Computed values

SrAg3Ga (I4mm) / HSE06 (remark: doubtful: it includes the strain energy of another functional's geometry) / formation energy: -0.21 eV/atom
Cd3TeSe2 (C2) / LDA (remark: doubtful: it includes the strain energy of another functional's geometry) / formation energy: -0.38 eV/atom
Rh5Co7 (P3m1) / r2SCAN (remark: doubtful: it includes the strain energy of another functional's geometry) / formation energy: 0.03 eV/atom
Bi2Te3 (Pnma), sheet, 1 layer / TM (remark: doubtful: it includes the strain energy of another functional's geometry) / formation energy: -0.15 eV/atom
AgCuIn2Se2Te2 (C2) / r2SCAN / formation energy: -0.44 eV/atom
ReGa3 (P4_2/mnm) / SevenNet-l3i5 (machine-learned potential) / formation energy: -0.09 eV/atom
AgCu8 (R-3) / SG4 (remark: doubtful: it includes the strain energy of another functional's geometry) / formation energy: 0.05 eV/atom
ThPbI6 (P-31c) / r2SCAN / formation energy: -1.33 eV/atom
PdNi5 (P-62m) / HSE06 (remark: doubtful: it includes the strain energy of another functional's geometry) / formation energy: -0.07 eV/atom
SbSeO (C2) / r²SCAN+D3(BJ) / formation energy: -0.78 eV/atom
TaW3 (Immm) / SOGGA (remark: doubtful: it includes the strain energy of another functional's geometry) / formation energy: -0.08 eV/atom
Pd6Ag7Hg (C2) / BEEF-vdW / formation energy: -0.06 eV/atom
W3OsS4 (P-1) / HSE06 / formation energy: -0.21 eV/atom
CrFePd3Pt3 (Amm2) / PBEsol / formation energy: -0.14 eV/atom
HfPtS4 (C2/m), sheet, 1 layer / HSE06+D3(BJ) (remark: doubtful: it includes the strain energy of another functional's geometry) / formation energy: -1.02 eV/atom
CaAu2In (P63/mmc) / optB88-vdW (remark: doubtful: it includes the strain energy of another functional's geometry) / formation energy: -0.66 eV/atom